compound  system  functional  remark  result
hydroxylated α-cristobalite SiO₂(101) (4.9 OH/nm², single silanols)  etch step (*O)3SiCl + HCl(g) + H2O(g) → (*O)2SiCl2 + *OH + H2O(g) (HCl breaking the Si-O back bond, with H2O as the proton's relay), simulation cell of 1.63 nm²  HSE06-D3(BJ)//r2SCAN+rVV10  not checked against measurements; a proton is already shared or passed in the adsorbed state  co-adsorption energy of the two reactant molecules (negative if bound) -1.34 eV
(0001) face of beta-Si₃N₄ bearing 6.0 fluorine atoms and 6.0 NH groups per square nanometer  etch step (*N)2(*NH)SiF + HF(g) + H2O(g) → (*N)(*NH)SiF2 + *NH + H2O(g) (HF breaking the Si-N back bond (to *N), with H2O as the proton's relay), simulation cell of 1.50 nm²  r2SCAN+rVV10  not checked against measurements  co-adsorption energy of the two reactant molecules (negative if bound) -1.06 eV; reaction energy from separated reactants to separated products 0.01 eV; overall reaction energy at the best site identified (reactants and products both separated) -0.34 eV; ΔE (separated reactants → adsorbed products) -0.46 eV
Ge(100)-(2×1), with one F on each dimer atom  etch step (*Ge)2(*GeF)GeF + H2O(g) + H2O(g) → (*Ge)2(*GeF)Ge(OH) + HF(g) + H2O(g) (H2O replacing F, with a second H2O as the proton's relay), 1.28 nm² cell  RPBE//r2SCAN+rVV10  not checked against measurements  co-adsorption energy of the two reactant molecules (negative if bound) -0.34 eV; reaction energy from separated reactants to separated products 0.21 eV; ΔE (separated reactants → adsorbed products) -0.29 eV; combined desorption energy of the two volatile products 0.51 eV